reaction 52 TiAl(s) + Al(CH3CH(CH2)CH3)3(g) → 53/2 TiAl2(s) + 27/2 TiH2(s) + 12 TiC(s)
functional: r2SCAN+rVV10//rev-vdW-DF2
remark: this method missed its lab check, putting depositions too far uphill
electronic reaction energy: -33.45 eV
reaction free energy with each gas at 1 bar (200 °C): -32.12 eV
reaction free energy with each gas at 1 bar (300 °C): -31.38 eV
reaction free energy with each gas at 1 bar (400 °C): -30.69 eV

CH3NH2 adsorbed on Ni/Si-terminated NiSi(010) (axes b < a < c)
functional: detailed balance with unit sticking on rev-vdW-DF2
remark: this method missed its lab check on binding energies
log10 of the desorption rate constant in s⁻¹ (200 °C): 2.6
log10 of the desorption rate constant in s⁻¹ (300 °C): 5.0
log10 of the desorption rate constant in s⁻¹ (400 °C): 6.7

La-substituted wurtzite Al0.75Sc0.25N (8.33% cation-site substitution), (0001) monodomain film, in-plane biaxial strain -1%, a single quasi-random Al32Sc12La4N48 configuration
functional: DFT (PBEsol)
remark: the same calculation in r2SCAN+rVV10 missed its lab check
piezoelectric constant d33,f of a clamped film (along its normal): 9.91 pm/V

an SnS-type monolayer of GeS, at +4% biaxial strain, uniform polarization reversal at fixed lattice, at the transition state
functional: r2SCAN+rVV10
remark: not checked against measurements
shortest Ge-S distance (Ge with 5 neighbors): 2.31 Å
longest Ge-S distance (Ge with 5 neighbors): 3.42 Å
shortest Ge-S distance (Ge with 4 neighbors): 2.33 Å
longest Ge-S distance (Ge with 4 neighbors): 3.57 Å

anatase TiO2 in I41/amd, Cu on Ti's site, charge -1, spin 1, about D2d symmetry, nucleus: Cu with 6 O at 1.96 to 1.99 Å, part of the defect and with the most spin
functional: HSE06 hybrid DFT
remark: transition-metal guests' couplings missed their lab check; much of the isotropic part may be the PAW potential's error; the orbital term is left out, and may be large
principal ⁶³Cu hyperfine value (smallest in size): -262 MHz
principal ⁶³Cu hyperfine value (middle in size): -262 MHz
principal ⁶³Cu hyperfine value (largest in size): -289 MHz
core-polarization part of the isotropic ⁶³Cu hyperfine coupling: -169 MHz

cubic Ag in Fm-3m, No. 225, substitutional Ga-In pair (both on Ag sites), supercell of 108 sites, pair distance 5.04 Å, ideal sites 5.03 Å apart, 2 shared host neighbours
functional: r2SCAN meta-GGA
shortest In-Ag distance: 2.92 Å
displacement of In off the lattice site: 0.01 Å

heavily bismuth-doped GaAs (F-43m, 1.4×10²¹ dopant atoms/cm³ on 6.25% of the arsenic sites), periodically repeated neutral dopants, lattice constants fixed at the undoped r2SCAN values, no SOC
functional: TASK on r2SCAN geometries
remark: not checked against measurements
band velocity relative to the undoped band's (corrected for the array's band folding, conduction band, at the level that one electron per dopant would reach): 1.02
spectral weight kept by the unfolded band (conduction band, at the level that one electron per dopant would reach): 95 %
share of the band on Bi (conduction band, at the level that one electron per dopant would reach): 1.9 %
share of the band on the replaced atom before doping (conduction band, at the level that one electron per dopant would reach): 2.4 %

loss of one H atom from adsorbed AlHF to the Mo(110) surface, leaving AlF* and H*
functional: rev-vdW-DF2
remark: this method missed its lab check
activation barrier from the adsorbed reactant: 0.04 eV